Crystal, Symmetry, Theory, Silicon 3p occupation number per atom, Centroid of the occupied Si 3p PDOS (EF = 0) [eV]
Ti4GeSi, P4/mcc, r²SCAN, 3.1, -3.36